| Compound | Symmetry | Method | Result |
|---|---|---|---|
| LaSnGe2 | P4/mmm | r²SCAN | bare Drude plasma energy 7.02 eV; unscreened plasma energy (minimum over polarisation directions) 6.49 eV; lowest plasmon energy ħω_pl 14.53 eV; −ε_1/ε_2 at 633 nm 0.81; total solar absorptance of an opaque surface 24 %; visible transmittance T_vis at a film thickness of 10 nm 20 % |
| Sc3Hf2N4 | C2/m | r²SCAN | bare Drude plasma energy 2.99 eV; unscreened plasma energy (minimum over polarisation directions) 2.66 eV; lowest plasmon energy ħω_pl 13.63 eV; total solar absorptance of an opaque surface 51 %; visible transmittance T_vis at a film thickness of 10 nm 32 %; spectral width of the hyperbolic regime 0.00 eV |
| Ti3Ga5 | Cmcm | r²SCAN | bare Drude plasma energy 2.79 eV; unscreened plasma energy (minimum over polarisation directions) 2.70 eV; lowest plasmon energy ħω_pl 15.66 eV; total solar absorptance of an opaque surface 46 %; visible transmittance T_vis at a film thickness of 10 nm 25 %; spectral width of the hyperbolic regime 0.00 eV |
| Sr4RhGa3 | Pmm2 | r²SCAN | bare Drude plasma energy 2.61 eV; unscreened plasma energy (minimum over polarisation directions) 2.00 eV; lowest plasmon energy ħω_pl 10.32 eV; −ε_1/ε_2 at 633 nm 0.12; total solar absorptance of an opaque surface 47 %; visible transmittance T_vis at a film thickness of 10 nm 37 % |